Simulation summary

With HISS + one-dimensional multiphonon theory with HSE06 coupling, we obtain for the magnesium-titanium pair (Mg$_{\mathrm{Hf}}$–Ti$_{\mathrm{Hf}}$) in monoclinic hafnium dioxide (total spin moment of 0 μB in the -2 charge state and 1 μB in the -3 charge state) (remark: the pair isn't bound at some charges; such values missed their lab check badly, and real capture can be far faster) a direct multiphonon electron capture cross-section at room temperature, charge state -2 of 1.9e-20 cm².
With r2SCAN + one-dimensional multiphonon theory with HSE06 coupling, we obtain for the vacancy-hydrogen pair (V$_{\mathrm{C}}$–H$_{\mathrm{i}}$) in 4H-silicon carbide (C k-site, spin moment 1 μB at q = +2, 0 μB at q = +1, not the ground-state structure at q = +2 but a metastable one) (remark: one charge is never the lowest (negative U); such values missed their lab check badly, and real capture can be far faster) a σ$_{p}$(T = 300 K) for direct multiphonon capture of a hole at a defect of charge +1 of 3.4e-18 cm².